First-principles data

formula; symmetry; method; result
CaFe2Ge4La; P1, triclinic; r²SCAN; "bare plasma frequency ωpl 1.55 eV; root-mean-square Fermi velocity 2.05 ×10⁵ m/s; bulk resistivity × electron mean free path 45.8 ×10⁻¹⁶ Ω m²; smallest intraband plasma frequency 1.26 eV; maximum Drude plasma frequency 1.77 eV; ρλ product along the best axis 36.9 ×10⁻¹⁶ Ω m²"
Cs8SI3Cl3; R-3m; r2SCAN+rVV10; "distance between the nearest cesium and sulfur atoms 3.32 Å; distance between the nearest cesium and chlorine atoms 3.50 Å; distance between the nearest cesium and iodine atoms 3.82 Å"